According to DFT (r2SCAN), FeWN2 [P63/mmc, hexagonal] has a crystal density of 11.36 g/cm³, a cohesion energy of 5.88 eV/atom and a total density of states (TDOS) at EF of 0.223 per eV per atom.
At the DFT (r2SCAN) level, Ag24Au5 [I-43m, cubic] shows a ΔHf of 0.05 eV/atom.
According to diffusion Monte Carlo on cohesion (with LDA's fixed nodes, against r²SCAN), lithium perchlorate [Pnma, orthorhombic] has a diffusion Monte Carlo correction to the cohesive energy of -0.16 eV/atom.
According to DFT (r2SCAN), K2Ca2NClF2 [R-3m, rhombohedral] has a shear elastic modulus of 25 GPa and a modulus of elasticity of 65 GPa.
According to DFT (r2SCAN), HgVO3 [R-3c, rhombohedral] has a K0 of 212 GPa.
At the r²SCAN+U level, BaPbCr2O5 [P2, monoclinic] shows a max. atomic moment of 2.42 μ_B, a net magnetization of 0.00 T and a min(E_non-FM) − EFM of -23 meV per magnetic atom.
At the DFT (r2SCAN) level, the (1 1 0) facet of chalcopyrite magnesium silicon nitride [I-42d, tetragonal] shows an ionization potential (IP) of 5.48 eV.
At the DFT (r2SCAN) level, Cs2PbZnO4 [I-4, tetragonal] shows a shear elastic modulus of 18 GPa and a modulus of elasticity of 49 GPa.
At the DFT (r2SCAN) level, W3Be4B4 [Immm, orthorhombic] shows a net magnetization of 0.00 μB/atom.
According to DFT (r2SCAN), SrSnC [P63/mmc] has a ΔHf of -0.29 eV/atom.
According to DFT (r2SCAN), VCrCo2Si2 [P-62m, hexagonal] has a shear elastic modulus of 123 GPa and a modulus of elasticity of 298 GPa.
According to DFT (r2SCAN), Ta4V13W2CrB16 [I4/m, tetragonal] has a crystal density of 8.87 g/cm³, a decomposition energy ΔEd (compound minus competing phases) of 93 meV atom⁻¹, a cohesion energy of 6.60 eV/atom and a total density of states (TDOS) at EF of 0.34 per eV per atom.